{"formula": "clean NiSi(010) slab (Miller indices referred to the Pnma cell with b shortest)", "case": "surface Ni atom (bonded to 5 Si, and to C and Ni of the adsorbate; 0.3 Å above the adsorbate-free surface's top heavy atom) beside intact adsorbed Ni(CO)4, adsorbate coverage of 0.89 per nm²", "xc": "RPBE ΔSCF on r2SCAN+rVV10 geometries", "remark": "its lab check passed, but had no case like this; the thin slab distorts; the surface is metastable, as it has a lower form; partly dissociated, with a bond stretched by over 18%; at best metastable, as a reacted form is lower", "nickel 2p3/2 core-electron binding energy shift (ΔCEBE) from the same level in the substrate [eV]": -0.32}
{"formula": "corundum (aluminum oxide)", "case": "Au_{i} center, charge 0, spin 1/2, about C1 symmetry, nucleus: Al with 5 O at 1.77 to 1.99 Å, 2.41 Å from the atom with the most spin", "xc": "DD-PBE0 on HSE06 geometries", "remark": "this charge is never the stable one; the sign means little, as η is near 1", "²⁷Al C_Q [MHz]": 5.82}
{"formula": "2H-molybdenum disulphide", "case": "V_{S}–Ta_{Mo} center, 2H polytype, at the measured lattice, charge -1, atom: Mo with 5 S at 2.38 to 2.40 Å, 2.4 Å from the defect", "xc": "PBEsol ΔSCF on r2SCAN geometries", "remark": "such values missed their lab check, which had only other elements", "Mo 3d XPS chemical shift relative to the defect-free host [eV]": -0.66}
{"formula": "hydroxylated rutile SnO2(110) with 4.7 terminal OH and 4.7 bridging OH per nm²", "case": "reaction O-ZnEt* + H2O → O-Zn(OH)* + C2H6 (co-reactant's ligand exchange; following O-H* + ZnEt2 → O-ZnEt* + C2H6; the grafted Zn is bonded to one O and one OH of the surface), periodic surface cell, 1.29 nm²", "xc": "r2SCAN+rVV10", "remark": "this method missed its lab check on barriers; a lower path may exist; other bonds change too; sensitive to the slab's thickness", "reverse barrier height with respect to the products in their adsorbed state [eV]": 1.58}
{"formula": "a shorted capacitor of polar (Pca21) HfO2 (001) between W(110) electrodes", "case": "8 cation planes thick, bcc W strained to fit the film, abrupt single-domain model, polarization counted from cubic fluorite, with 1/2 N added for each outermost cation at its top interface, polarized away from the top interface, planes counted from the interface that the polarization points away from", "xc": "r2SCAN+rVV10", "remark": "not checked against measurements", "mean net Bader charge on the cations of cation layer 7 [e]": 2.65, "mean net Bader charge on the cations of cation layer 8 [e]": 2.29}
{"formula": "Si2H6(ad) → 2 SiH3(ad) on Si-terminated CoSi2(111), precovered with 9.9 Cl per nm²", "case": "cell cross-section 1.12 nm^2", "xc": "harmonic transition-state theory on r2SCAN+rVV10//rev-vdW-DF2", "remark": "the same calculation in rev-vdW-DF2 missed its lab check on clean surfaces' barriers; the layer has a lower arrangement that the search missed; the surface itself rearranges; the layer rearranges into a higher form than its reference, and a lower one may exist; may include a further rebuilding of the surface; no saddle, and the path may rise further", "log10 of the probability of reaction per impinging gas molecule at 300 °C, provided the layer does not block it": -38.0}
{"formula": "non-crystalline Ga-Zn oxide of metal composition Ga:Zn = 2:1", "case": "Ga atom (bonded to 4 O at 1.83 to 1.87 Å), sample 7, generated by quenching, no defect introduced", "xc": "HSE06 on r2SCAN geometries", "remark": "such values missed their lab check; a learned potential made the glass", "C_Q(⁷¹Ga) [MHz]": -13.6}
{"formula": "tungsten", "sg": "Pm-3n", "case": "C_{i} center, energetically preferred site, surrounded by 5 W, C chemical potential set by diamond", "xc": "PBEsol on rescaled r2SCAN geometries", "remark": "the same calculation in r2SCAN missed its lab check on heats of solution", "dissolution energy neglecting zero-point vibrations [eV]": 1.80}
{"formula": "tetragonal STO", "case": "Rh_{Ti} center, charge 0, spin 1/2, about C1 symmetry, nucleus: O with 1 Rh at 1.94 Å, 1 Ti at 2.01 Å and 2 Sr at 2.64 to 2.66 Å, 1.94 Å from the atom with the most spin", "xc": "PBEsol on HSE06 geometries", "remark": "some of the distortion may be the host's own", "¹⁷O A_iso [MHz]": -3.14, "anisotropic ¹⁷O hyperfine coupling constant b (A∥ = a + 2b) [MHz]": -15.4, "eQV_zz/h at the ¹⁷O nucleus [MHz]": -4.91, "net spin within the atom's Voronoi cell [electrons]": 0.102}
{"formula": "LiF(100)", "case": "ligand transfer F* + B(CH3)3 → CH3* + BF(CH3)2, which hands CH3 to a top Li atom (originally bonded to 5 F), 1.18 nm² cell", "xc": "RPBE//r2SCAN+rVV10", "remark": "not checked against measurements", "binding energy of the reactant on the surface before reaction (negative if bound) [eV]": 0.35}
{"formula": "ordered In0.5Al0.5P", "sg": "P-4m2", "case": "Au_{In} center, atoms exchanged with reservoirs of the pure elements", "xc": "HSE06", "remark": "not checked against measurements", "defect formation energy with E_F halfway between the VBM and CBM [eV]": 1.96, "q minimizing the formation energy E_f(q) at E_F = E_g/2 above the VBM [e]": -1, "formation energy E_f of the defect with charge +1 for a Fermi level at the top of the valence band [eV]": 2.24, "formation energy E_f of the defect with charge 0 for a Fermi level at the top of the valence band [eV]": 2.47, "formation energy E_f of the defect with charge -1 for a Fermi level at the top of the valence band [eV]": 3.09, "formation energy E_f of the defect with charge -2 for a Fermi level at the top of the valence band [eV]": 4.32}
{"formula": "rhombohedral LaAlO3", "sg": "R-3c", "case": "interstitial N", "xc": "r2SCAN with HSE06 band edges", "remark": "a lower state may be missing; such peaks were too low in GaN", "photoluminescence peak energy for radiative recombination of a conduction-band electron with the defect in charge state 0 [eV]": 1.51}
{"formula": "amorphous Ga-Zn oxide (Ga:Zn = 1:2)", "case": "Zn atom (bonded to 3 O; to 4 O without the defect; 3.34 Å from the defect) at an O vacancy holding two H (charge +2; as one H on metal and a hydroxyl; the missing O was bonded to 2 Ga and 1 Zn; nearest metals Ga at 1.9 Å, Ga at 1.9 Å, Ga at 2.9 Å, Zn at 3.0 Å and Zn at 3.3 Å)", "xc": "r2SCAN", "remark": "such values missed their lab check; a learned potential made the glass", "nuclear quadrupole coupling constant C_Q of ⁶⁷Zn [MHz]": 51.7, "electric field gradient asymmetry parameter": 0.07}
{"formula": "amorphous Ga2O3", "case": "O atom (bonded to 3 Ga at 1.84 to 1.94 Å) (the 3rd highest in coupling of 3 such), sample 7, generated by quenching, no defect introduced", "xc": "HSE06 on r2SCAN geometries", "remark": "such values missed their lab check; a learned potential made the glass", "nuclear quadrupole coupling constant C_Q of ¹⁷O [MHz]": 4.57}
{"formula": "polar Pca2₁ phase of Hf0.75Zr0.25O2 with 3.12 cat.% Si", "case": "fully relaxed Hf23Zr8SiO64 supercell, one special quasi-random structure", "xc": "PBEsol", "remark": "not checked against measurements", "calculated energy band gap (counting any defect levels) [eV]": 4.1}
{"formula": "WSi2", "sg": "I4/mmm", "case": "interstitial Be", "xc": "optB86b-vdW on r2SCAN geometries", "remark": "not checked against measurements; may not be converged with the cell's size", "solution energy of Be relative to bulk Be [eV]": 2.38}